Computed values

- Ni2TaTe3 [P2_1/m, #11]: r2SCAN+rVV10 (remark: the magnetic order is undecided) magnetic moment 0.08 μB per atom
- Rh6PbSbAs3 [P-6m2, #187]: r2SCAN magnetic moment 0.00 μB per atom
- ScZrH6 [Pm-3, #200]: r2SCAN magnetic moment 0.00 μB per atom
- CaY2SbPo2 [P-3m1, #164]: r2SCAN+rVV10 magnetic moment 0.00 μB per atom
- ordered Mg1.5Hg0.5Rh [P4/mmm, #123]: r2SCAN magnetic moment 0.00 μB per atom
- Sn(SO4)Cl2 [P4/n, #85]: r2SCAN+rVV10 magnetic moment 0.00 μB per atom
- CsPd5TlTe2 [P-6m2, #187]: r2SCAN+rVV10 magnetic moment 0.00 μB per atom
- thallous perrhenate (TlReO4) [P2_1, #4]: r2SCAN magnetic moment 0.00 μB per atom
- LuHI2 [R3m, #160]: r2SCAN+D4 magnetic moment 0.00 μB per atom
- NaTl2BiF6 [Fm-3m]: HSE06 magnetic moment 0.00 μB per atom
- wurtzite gallium monoarsenide [P6_3mc, #186]: HSE06 magnetic moment 0.00 μB per atom
- FeIr [Pm-3m, #221]: r2SCAN magnetic moment 0.00 μB per atom
- Mg2GaBi2 [P-3m1, #164]: PBEsol magnetic moment 0.00 μB per atom
- ThBe2H2 [P6/mmm, #191]: r2SCAN magnetic moment 0.00 μB per atom
- La3HoO4Te2 [P4mm, #99]: r2SCAN (remark: 4f moments left out) magnetic moment 0.00 μB per atom
- lithium rhenate(VII) (LiReO4) [P-42_1m, #113]: r2SCAN magnetic moment 0.00 μB per atom